Y on Zr's site next to interstitial H in HfZrO4 in Pc (polar orthorhombic phase, Hf and Zr in alternate (001) planes, charge +1, spin 1/2, about C1 symmetry, nucleus: O with 2 Hf at 2.06 to 2.33 Å, 1 Zr at 2.20 Å and 1 O at 2.34 Å, 2.34 Å from the atom with the most spin) was studied in r2SCAN on HSE06 geometries (remark: a lower, rearranged state exists; in a test radical the isotropic part was over 25% off the all-electron value), where its isotropic hyperfine parameter a for ¹⁷O equals -56.7 MHz and its anisotropic ¹⁷O hyperfine coupling constant b (A∥ = a + 2b) equals -54.1 MHz. Within r2SCAN on HSE06 geometries, a B substitutional on Mg complexed with the O vacancy in magnesium oxide (charge 0, spin 1/2, about Cs symmetry, nucleus: O with 6 Mg at 2.09 to 2.18 Å, 4.55 Å from the atom with the most spin, mean of 2 alike) (remark: in a test radical the isotropic part was over 25% off the all-electron value) is found to have an isotropic hyperfine parameter a for ¹⁷O of -16.9 MHz and an anisotropic ¹⁷O hyperfine coupling constant b (A∥ = a + 2b) of -1.63 MHz. A Ca substitutional on Y complexed with a F substitutional on O in cubic yttria (charge +1, spin 1/2, on the Y site with 6 O at a mean 2.28 Å, about C1 symmetry, nucleus: O with 3 Y at 2.31 to 2.55 Å and 1 Ca at 2.48 Å, with the most spin) was studied in PBEsol on HSE06 geometries, where its isotropic hyperfine parameter a for ¹⁷O equals -15.8 MHz, its anisotropic ¹⁷O hyperfine coupling constant b (A∥ = a + 2b) equals -68.7 MHz, its oxygen-17 quadrupole coupling constant (QCC) equals -8.36 MHz and its Voronoi spin population of the atom equals 0.481 electrons. Within PBEsol on HSE06 geometries, a Zr substitutional on Hf complexed with interstitial O in monoclinic hafnia in No. 14 (charge -1, spin 1/2, about C1 symmetry, nucleus: O with 2 Hf at 2.04 to 2.14 Å and 1 Zr at 2.06 Å, 2.52 Å from the atom with the most spin) (remark: this charge is never the stable one) is found to have an isotropic hyperfine parameter a for ¹⁷O of -6.08 MHz, an anisotropic ¹⁷O hyperfine coupling constant b (A∥ = a + 2b) of -7.08 MHz, an oxygen-17 quadrupole coupling constant (QCC) of 0.67 MHz and a Voronoi spin population of the atom of 0.043 electrons. Within PBEsol on HSE06 geometries, a Hf substitutional on Al complexed with the Al vacancy in alpha-aluminum oxide in No. 167 (charge 0, spin 1, about C1 symmetry, nucleus: O with 4 Al at 1.85 to 2.10 Å, 5.55 Å from the atom with the most spin) is found to have an isotropic hyperfine parameter a for ¹⁷O of -12.7 MHz, an anisotropic ¹⁷O hyperfine coupling constant b (A∥ = a + 2b) of -12.8 MHz, an oxygen-17 quadrupole coupling constant (QCC) of 3.39 MHz and a Voronoi spin population of the atom of 0.156 electrons. An Al substitutional on Zr complexed with a N substitutional on O in monoclinic zirconium dioxide in No. 14 (charge -1, spin 1/2, on the O site with 3 Zr at a mean 2.09 Å, about C1 symmetry, nucleus: O with 4 Zr at 2.13 to 2.31 Å, 3.07 Å from the atom with the most spin) was studied in DD-PBE0 on HSE06 geometries (remark: this charge is never the stable one), where its isotropic hyperfine parameter a for ¹⁷O equals -4.41 MHz, its anisotropic ¹⁷O hyperfine coupling constant b (A∥ = a + 2b) equals -1.98 MHz, its oxygen-17 quadrupole coupling constant (QCC) equals -0.69 MHz and its Voronoi spin population of the atom equals 0.012 electrons. Within DD-PBE0 on HSE06 geometries, a C substitutional on O complexed with a Fe substitutional on Ga in monoclinic gallium(III) oxide (charge +1, spin 2, on the Ga site with 6 O at a mean 2.00 Å and the O site with 3 Ga at a mean 1.87 Å, about Cs symmetry, nucleus: O with 2 Ga at 1.84 to 1.95 Å and 1 Fe at 1.93 Å, 1.93 Å from the atom with the most spin, mean of 2 alike) (remark: may be spin-contaminated) is found to have an isotropic hyperfine parameter a for ¹⁷O of -16.4 MHz, an anisotropic ¹⁷O hyperfine coupling constant b (A∥ = a + 2b) of 2.16 MHz, an oxygen-17 quadrupole coupling constant (QCC) of 4.08 MHz and a Voronoi spin population of the atom of 0.126 electrons. Within PBEsol on HSE06 geometries, an As substitutional on Si complexed with a Zr substitutional on Si in low quartz (silica) (charge 0, spin 1/2, about C1 symmetry, nucleus: O with 2 Si at 1.62 to 1.63 Å, 4.22 Å from the atom with the most spin) (remark: this charge is never the stable one) is found to have an isotropic hyperfine parameter a for ¹⁷O of -3.56 MHz, an anisotropic ¹⁷O hyperfine coupling constant b (A∥ = a + 2b) of -3.36 MHz, an oxygen-17 quadrupole coupling constant (QCC) of -4.82 MHz and a Voronoi spin population of the atom of 0.019 electrons. A Na substitutional on Sr complexed with a Sc substitutional on Ti in tetragonal STO (charge -1, spin 1/2, about C1 symmetry, nucleus: O with 2 Ti at 1.92 to 2.01 Å and 2 Sr at 2.65 to 2.71 Å, 2.7 Å from the atom with the most spin) was studied in r2SCAN on HSE06 geometries (remark: this charge is never the stable one; some of the distortion may be the host's own; in a test radical the isotropic part was over 25% off the all-electron value), where its isotropic hyperfine parameter a for ¹⁷O equals -7.35 MHz and its anisotropic ¹⁷O hyperfine coupling constant b (A∥ = a + 2b) equals -8.30 MHz. Within DD-PBE0 on HSE06 geometries, Al on In's site next to N on O's site in bixbyite In2O3 in Ia-3 (charge 0, spin 1/2, on the In site with 6 O at a mean 2.18 Å, about C1 symmetry, nucleus: O with 4 In at 2.16 to 2.21 Å, 2.86 Å from the atom with the most spin) is found to have an isotropic hyperfine parameter a for ¹⁷O of -9.70 MHz, an anisotropic ¹⁷O hyperfine coupling constant b (A∥ = a + 2b) of -5.85 MHz, an oxygen-17 quadrupole coupling constant (QCC) of 1.03 MHz and a Voronoi spin population of the atom of 0.032 electrons. Within r2SCAN on HSE06 geometries, an Ag substitutional on Zn complexed with the Zn vacancy in zinc oxide (charge -2, spin 1/2, about Cs symmetry, nucleus: O with 3 Zn at 1.93 to 1.94 Å and 1 Ag at 2.39 Å, 2.39 Å from the atom with the most spin, mean of 2 alike) (remark: in a test radical the isotropic part was over 25% off the all-electron value) is found to have an isotropic hyperfine parameter a for ¹⁷O of -31.8 MHz and an anisotropic ¹⁷O hyperfine coupling constant b (A∥ = a + 2b) of -12.6 MHz. Within PBEsol on HSE06 geometries, a Co substitutional on Si in disilicon dinitride oxide in No. 36 (charge +1, spin 3, about C1 symmetry, nucleus: O with 1 Si at 1.63 Å and 1 Co at 1.74 Å, 1.74 Å from the atom with the most spin) (remark: not a gapped ground state in this method) is found to have an isotropic hyperfine parameter a for ¹⁷O of -12.6 MHz, an anisotropic ¹⁷O hyperfine coupling constant b (A∥ = a + 2b) of -2.97 MHz, an oxygen-17 quadrupole coupling constant (QCC) of 1.85 MHz and a Voronoi spin population of the atom of 0.395 electrons. Within DFT-HSE06, a F substitutional on O complexed with a P substitutional on Si in hafnium silicate in No. 141 (charge -1, spin 1/2, about C1 symmetry, nucleus: O with 1 Si at 1.66 Å and 2 Hf at 2.11 to 2.12 Å, 2.71 Å from the atom with the most spin) (remark: this charge is never the stable one) is found to have an isotropic hyperfine parameter a for ¹⁷O of -15.3 MHz, an anisotropic ¹⁷O hyperfine coupling constant b (A∥ = a + 2b) of -1.82 MHz, an oxygen-17 quadrupole coupling constant (QCC) of -2.44 MHz, an asymmetry parameter η of 0.48, a Voronoi spin population of the atom of 0.012 electrons and a s-orbital spin population in the atom's PAW sphere of 0.002 electrons. A Hf substitutional on Ge complexed with a Si substitutional on Ge in quartz-type germania (charge +1, spin 1/2, about C1 symmetry, nucleus: O with 1 Si at 1.69 Å and 1 Hf at 2.10 Å, with the most spin) was studied in PBEsol on HSE06 geometries (remark: HSE06, which gave the structure, may spread the hole too far), where its isotropic hyperfine parameter a for ¹⁷O equals -15.4 MHz, its anisotropic ¹⁷O hyperfine coupling constant b (A∥ = a + 2b) equals -62.7 MHz, its oxygen-17 quadrupole coupling constant (QCC) equals -5.39 MHz and its Voronoi spin population of the atom equals 0.424 electrons. Within PBEsol on HSE06 geometries, a P substitutional on Si in zirconium silicate in No. 141 (charge 0, spin 1/2, about Cs symmetry, nucleus: O with 1 P at 1.52 Å and 2 Zr at 2.28 to 2.31 Å, 2.28 Å from the atom with the most spin) (remark: this charge is never the stable one; not a gapped ground state in this method) is found to have an isotropic hyperfine parameter a for ¹⁷O of 4.92 MHz, an anisotropic ¹⁷O hyperfine coupling constant b (A∥ = a + 2b) of -0.15 MHz, an oxygen-17 quadrupole coupling constant (QCC) of -4.91 MHz and a Voronoi spin population of the atom of 0.024 electrons. A W substitutional on In in IGZO in No. 10 (Ga and Zn ordered in rows, charge +1, spin 1, on the In site with 6 O at a mean 2.19 Å, about C2h symmetry, nucleus: O with 1 Ga at 1.95 Å and 3 In at 2.20 to 2.24 Å, 3.99 Å from the atom with the most spin, mean of 2 alike) was studied in DD-PBE0 on HSE06 geometries (remark: sensitive to the k-mesh), where its isotropic hyperfine parameter a for ¹⁷O equals -3.83 MHz, its anisotropic ¹⁷O hyperfine coupling constant b (A∥ = a + 2b) equals 0.40 MHz, its oxygen-17 quadrupole coupling constant (QCC) equals -1.65 MHz and its Voronoi spin population of the atom equals 0.009 electrons. A Ge substitutional on La in A-lanthana (charge -2, spin 1/2, about C1 symmetry, nucleus: O with 5 La at 2.39 to 2.81 Å, 3.43 Å from the atom with the most spin) was studied in DD-PBE0 on HSE06 geometries (remark: this charge is never the stable one), where its isotropic hyperfine parameter a for ¹⁷O equals -9.36 MHz, its anisotropic ¹⁷O hyperfine coupling constant b (A∥ = a + 2b) equals -2.37 MHz, its oxygen-17 quadrupole coupling constant (QCC) equals 1.61 MHz and its Voronoi spin population of the atom equals 0.024 electrons. Within DD-PBE0 on HSE06 geometries, O on As's site next to Se on As's site in zinc-blende GaAs in F-43m (charge +1, spin 1/2, about Cs symmetry, nucleus: O with 3 Ga at 2.01 to 2.02 Å, part of the defect, 2.98 Å from the atom with the most spin) (remark: this charge is never the stable one) is found to have an isotropic hyperfine parameter a for ¹⁷O of -103 MHz, an anisotropic ¹⁷O hyperfine coupling constant b (A∥ = a + 2b) of -7.17 MHz, an oxygen-17 quadrupole coupling constant (QCC) of 6.59 MHz and a Voronoi spin population of the atom of 0.083 electrons. A Mn substitutional on Ti in anatase titanium dioxide in No. 141 (charge +1, spin 2, about Cs symmetry, nucleus: O with 1 Mn at 1.88 Å and 2 Ti at 1.95 to 2.02 Å, 1.88 Å from the atom with the most spin, mean of 2 alike) was studied in DD-PBE0 on HSE06 geometries (remark: a lower, rearranged state exists; a state with opposed spins is lower; the ground state is unsure), where its isotropic hyperfine parameter a for ¹⁷O equals -2.91 MHz, its anisotropic ¹⁷O hyperfine coupling constant b (A∥ = a + 2b) equals -4.04 MHz, its oxygen-17 quadrupole coupling constant (QCC) equals -3.39 MHz and its Voronoi spin population of the atom equals 0.097 electrons.